tetragonal InZn2Ca5 (I4/mcm, no. 140) / r2SCAN meta-GGA / μ_0M_s 0.003 T / P(EF) -22 %
KNp2S4 (P2/m) / r2SCAN+rVV10 / spin polarization of the current 100 %
C10H6O4N4 (Fmmm) / r2SCAN+rVV10 / E_above_hull 213 meV/atom / cohesive energy 5.38 eV per atom / density ρ 1.83 g/cm^3
K2HAt (Pnma) / r2SCAN+rVV10 / mean Bader basin volume V_Bader of K 23.2 Å^3 / mean Bader basin volume V_Bader of H 18.9 Å^3 / mean Bader basin volume V_Bader of At 64.2 Å^3
triclinic MnKHP3O10 (P-1, no. 2) / r2SCAN+U / B0 23 GPa
orthorhombic PtCs2As (Amm2, no. 38) / r2SCAN+rVV10 / Cs 5p orbital occupancy per atom 5.9 / normalized first moment of the occupied Cs 5p projected density of states about EF -10.17 eV / Pt 5d orbital occupancy per atom 9.2 / normalized first moment of the occupied Pt 5d projected density of states about EF -2.65 eV / As 4s orbital occupancy per atom 1.7 / normalized first moment of the occupied As 4s projected density of states about EF -10.80 eV
rhombohedral magnesium telluride (R-3m, no. 166) / r2SCAN+rVV10 / band gap pressure coefficient -296 meV/GPa / calculated dE_g/d ln V 4.82 eV / calculated change in the smallest direct energy gap per unit volumetric strain 1.78 eV / bulk modulus (K) 16.3 GPa
rhombohedral MnCoAg2Cl6 (R3, no. 146) / r2SCAN+U / formation energy -1.03 eV per atom
C17H16N2O (P1) / HSE06 hybrid DFT / calculated direct gap Eg^dir 5.06 eV / calculated band gap with SOC 4.86 eV
monoclinic Ga4Eu3Ge6 (C2/m, no. 12) / r2SCAN meta-GGA / reflectance at 450 nm 54 % / reflectance at 550 nm 51 % / reflectance at 633 nm 50 % / reflectance at 650 nm 50 %
orthorhombic Os2ThB2 (Fddd, no. 70) / r2SCAN meta-GGA (remark: metallic, and in good metals electrons carry most of the heat) / K/G 3.62 / speed of sound (longitudinal) 4.69 km s⁻¹ / transverse sound velocity 2.11 km s⁻¹ / Debye sound velocity vD 2.38 km s⁻¹ / TD 286 K / minimum lattice thermal conductivity κ_min 0.81 W/mK
monoclinic Hf2ON2 (Cc, no. 9) / r2SCAN meta-GGA / conduction-band effective mass along b 0.90 m_0 / electron m* at 3° relative to [10−1] 1.2 m_0 / electron mass 24° off the ab-plane normal 2.7 m_0